We ran LAK on r2SCAN geometries on a Zn atom (neighbours O at 1.92, 1.94 and 1.95 Å; nearest metal Ga at 2.89 Å; 1.7 Å from the defect) at an O vacancy (charge +1; the missing O was bonded to 2 Ga and 1 Zn; nearest metals Ga at 1.6 Å, Zn at 1.7 Å, Ga at 2.1 Å, Zn at 3.6 Å and Zn at 3.6 Å) in InGaZnO4 quenched into the amorphous state at 3 K ps⁻¹ (remark: not checked against measurements; a learned potential made the glass; the isotropic part lacks core polarization; this form is never the stable one in HSE06) and found that its ⁶⁷Zn Fermi contact coupling constant is 118 MHz, its zinc-67 principal hyperfine parameter A of smallest magnitude is 108 MHz, its ⁶⁷Zn hyperfine principal value (intermediate in magnitude) is 110 MHz and its largest-magnitude ⁶⁷Zn A-tensor principal component is 135 MHz.

We ran LAK on r2SCAN geometries on a Zn atom (neighbours O at 1.87, 1.92, 2.16 and 2.20 Å; nearest metal Zn at 2.84 Å; 4.93 Å from the defect) at an O vacancy (charge +1; the missing O was bonded to 4 Zn; nearest metals Zn at 1.6 Å, Zn at 2.1 Å, Zn at 2.7 Å, Zn at 2.7 Å and Ga at 3.2 Å) in a-Ga-Zn-O (cation ratio Ga:Zn = 1:5) (remark: not checked against measurements; a learned potential made the glass; the isotropic part lacks core polarization; this form is never the stable one in HSE06) and found that its ⁶⁷Zn Fermi contact coupling constant is 6.7 MHz, its zinc-67 principal hyperfine parameter A of smallest magnitude is 5.8 MHz, its ⁶⁷Zn hyperfine principal value (intermediate in magnitude) is 6.5 MHz and its largest-magnitude ⁶⁷Zn A-tensor principal component is 7.9 MHz.

When a Zn atom (neighbours O at 1.90, 1.97 and 1.99 Å; nearest metal Ga at 2.90 Å; 1.87 Å from the defect) with the most spin in its sphere at an O vacancy (charge +1; the missing O was bonded to 1 Ga and 3 Zn; nearest metals Zn at 1.9 Å, Zn at 1.9 Å, Ga at 2.0 Å, Zn at 2.1 Å and Zn at 3.7 Å) in amorphous Ga-Zn oxide (Ga:Zn = 1:1) is calculated with HSE06 on r2SCAN geometries (remark: not checked against measurements; a learned potential made the glass; the isotropic part lacks core polarization; this form is never the stable one in HSE06), the ⁶⁷Zn Fermi contact coupling constant is 140 MHz, the zinc-67 principal hyperfine parameter A of smallest magnitude is 132 MHz, the ⁶⁷Zn hyperfine principal value (intermediate in magnitude) is 134 MHz and the largest-magnitude ⁶⁷Zn A-tensor principal component is 154 MHz.

We ran LAK on r2SCAN geometries on a Zn atom (neighbours O at 1.92, 1.94, 2.05 and 2.23 Å; nearest metal Zn at 2.90 Å; 2.14 Å from the defect) at an O vacancy (charge +1; the missing O was bonded to 1 In, 1 Ga and 1 Zn; nearest metals Ga at 1.9 Å, In at 2.1 Å, Zn at 2.1 Å, Zn at 3.4 Å and Ga at 3.5 Å) in amorphous In-Ga-Zn oxide (In:Ga:Zn = 1:2:1) (remark: not checked against measurements; a learned potential made the glass; the isotropic part lacks core polarization; this form is never the stable one in HSE06) and found that its ⁶⁷Zn Fermi contact coupling constant is 20.8 MHz, its zinc-67 principal hyperfine parameter A of smallest magnitude is 18.3 MHz, its ⁶⁷Zn hyperfine principal value (intermediate in magnitude) is 19.3 MHz and its largest-magnitude ⁶⁷Zn A-tensor principal component is 24.8 MHz.

We ran HSE06 on r2SCAN geometries on a Zn atom (neighbours O at 1.97, 1.98, 1.99 and 2.04 Å; H at 1.76 Å; nearest metal Zn at 2.77 Å; 1.76 Å from the defect) at interstitial H (charge 0; as H on metal; nearest metals Zn at 1.8 Å, Zn at 1.8 Å, Zn at 2.4 Å, Zn at 3.0 Å and Zn at 3.1 Å) in amorphous In-Zn oxide (In:Zn = 1:3) (remark: a learned potential made the glass; the structure isn't a minimum in HSE06; the isotropic part lacks core polarization; this form is never the stable one in HSE06) and found that its ⁶⁷Zn Fermi contact coupling constant is -59.1 MHz, its zinc-67 principal hyperfine parameter A of smallest magnitude is -42.9 MHz, its ⁶⁷Zn hyperfine principal value (intermediate in magnitude) is -60.8 MHz and its largest-magnitude ⁶⁷Zn A-tensor principal component is -73.5 MHz.

We ran LAK on r2SCAN geometries on a Zn atom (neighbours O at 1.97, 1.97 and 2.13 Å; nearest metal Ga at 2.84 Å; 1.9 Å from the defect) with the most spin in its sphere at an O vacancy (charge +1; the missing O was bonded to 2 In, 1 Ga and 1 Zn; nearest metals Zn at 1.9 Å, In at 2.2 Å, Ga at 2.4 Å, In at 2.6 Å and Zn at 3.1 Å) in amorphous In-Ga-Zn oxide (In:Ga:Zn = 2:1:2) (remark: not checked against measurements; a learned potential made the glass; it may ionize in a larger cell; the isotropic part lacks core polarization; this form is never the stable one in HSE06) and found that its ⁶⁷Zn Fermi contact coupling constant is 434 MHz, its zinc-67 principal hyperfine parameter A of smallest magnitude is 425 MHz, its ⁶⁷Zn hyperfine principal value (intermediate in magnitude) is 427 MHz and its largest-magnitude ⁶⁷Zn A-tensor principal component is 450 MHz.

We ran LAK on r2SCAN geometries on a Zn atom (neighbours O at 1.94, 1.95 and 2.01 Å; nearest metal Zn at 2.90 Å; 3.78 Å from the defect) at an O vacancy holding one H (charge 0; as H on metal; the missing O was bonded to 1 Ga and 3 Zn; nearest metals Zn at 1.7 Å, Zn at 1.9 Å, Zn at 2.3 Å, Ga at 2.7 Å and Zn at 3.3 Å) in a-Ga-Zn-O (cation ratio Ga:Zn = 1:2) (remark: not checked against measurements; a learned potential made the glass; the isotropic part lacks core polarization; this form is never the stable one in HSE06) and found that its ⁶⁷Zn Fermi contact coupling constant is 113 MHz, its zinc-67 principal hyperfine parameter A of smallest magnitude is 106 MHz, its ⁶⁷Zn hyperfine principal value (intermediate in magnitude) is 109 MHz and its largest-magnitude ⁶⁷Zn A-tensor principal component is 125 MHz.

When a Zn atom (neighbours O at 1.99, 2.08, 2.13 and 2.23 Å; H at 1.74 Å; nearest metal In at 3.02 Å; 1.74 Å from the defect) at an O vacancy holding one H (charge 0; as H on metal; the missing O was bonded to 1 In and 3 Zn; nearest metals Zn at 1.7 Å, In at 1.9 Å, Zn at 2.1 Å, Zn at 2.6 Å and Zn at 3.5 Å) in amorphous InGaZnO_x (In/Ga/Zn molar ratio 1/1/2) is calculated with r²SCAN (remark: not checked against measurements; a learned potential made the glass; it may ionize in a larger cell; the isotropic part lacks core polarization; this form is never the stable one in HSE06), the ⁶⁷Zn Fermi contact coupling constant is 68.1 MHz, the zinc-67 principal hyperfine parameter A of smallest magnitude is 65.0 MHz, the ⁶⁷Zn hyperfine principal value (intermediate in magnitude) is 65.8 MHz and the largest-magnitude ⁶⁷Zn A-tensor principal component is 73.6 MHz.

We ran r²SCAN on a Zn atom (neighbours O at 1.86, 1.90 and 2.01 Å; nearest metal Zn at 2.76 Å; 1.89 Å from the defect) at an O vacancy (charge +1; the missing O was bonded to 1 In and 3 Zn; nearest metals Zn at 1.7 Å, Zn at 1.7 Å, Zn at 1.9 Å, In at 2.4 Å and Ga at 3.6 Å) in amorphous InGaZnO_x (In/Ga/Zn molar ratio 1/1/4) (remark: not checked against measurements; a learned potential made the glass; the isotropic part lacks core polarization; this form is never the stable one in HSE06) and found that its ⁶⁷Zn Fermi contact coupling constant is 26.1 MHz, its zinc-67 principal hyperfine parameter A of smallest magnitude is 15.1 MHz, its ⁶⁷Zn hyperfine principal value (intermediate in magnitude) is 26.7 MHz and its largest-magnitude ⁶⁷Zn A-tensor principal component is 36.5 MHz.

When a Zn atom (neighbours O at 1.92, 1.92 and 1.97 Å; H at 1.80 and 1.92 Å; nearest metal Zn at 2.94 Å; 1.8 Å from the defect) at an O vacancy holding two H (charge +1; as two H on metals; the missing O was bonded to 1 In, 1 Ga and 2 Zn; nearest metals Ga at 1.7 Å, Zn at 1.9 Å, Zn at 2.3 Å, In at 2.8 Å and Zn at 3.5 Å) in amorphous InGaZnO_x (In/Ga/Zn molar ratio 1/3/2) is calculated with LAK on r2SCAN geometries (remark: a learned potential made the glass; the isotropic part lacks core polarization; this form is never the stable one in HSE06), the ⁶⁷Zn Fermi contact coupling constant is -20.2 MHz, the zinc-67 principal hyperfine parameter A of smallest magnitude is -4.5 MHz, the ⁶⁷Zn hyperfine principal value (intermediate in magnitude) is -22.9 MHz and the largest-magnitude ⁶⁷Zn A-tensor principal component is -33.2 MHz.

We ran HSE06 on r2SCAN geometries on a Zn atom (neighbours O at 1.91, 2.00, 2.03 and 2.43 Å; H at 1.81 Å; nearest metal Ga at 2.98 Å; 1.81 Å from the defect) at interstitial H (charge 0; as H on metal; nearest metals Zn at 1.8 Å, Zn at 2.3 Å, Zn at 2.3 Å, Ga at 2.3 Å and Ga at 2.5 Å) in amorphous InGaZnO_x (In/Ga/Zn molar ratio 4/1/1) (remark: a learned potential made the glass; the structure isn't a minimum in HSE06; the isotropic part lacks core polarization; this form is never the stable one in HSE06) and found that its ⁶⁷Zn Fermi contact coupling constant is 28.6 MHz, its zinc-67 principal hyperfine parameter A of smallest magnitude is 18.8 MHz, its ⁶⁷Zn hyperfine principal value (intermediate in magnitude) is 20.7 MHz and its largest-magnitude ⁶⁷Zn A-tensor principal component is 46.4 MHz.

We ran LAK on r2SCAN geometries on a Zn atom (neighbours O at 1.87, 1.96 and 1.98 Å; nearest metal Zn at 2.86 Å; 1.7 Å from the defect) with the most spin in its sphere at an O vacancy (charge +1; the missing O was bonded to 1 Ga and 3 Zn; nearest metals Zn at 1.7 Å, Zn at 1.9 Å, Zn at 2.2 Å, Zn at 2.9 Å and Ga at 2.9 Å) in amorphous InGaZnO_x (In/Ga/Zn molar ratio 1/3/6) (remark: not checked against measurements; a learned potential made the glass; the isotropic part lacks core polarization; this form is never the stable one in HSE06) and found that its ⁶⁷Zn Fermi contact coupling constant is 162 MHz, its zinc-67 principal hyperfine parameter A of smallest magnitude is 152 MHz, its ⁶⁷Zn hyperfine principal value (intermediate in magnitude) is 155 MHz and its largest-magnitude ⁶⁷Zn A-tensor principal component is 180 MHz.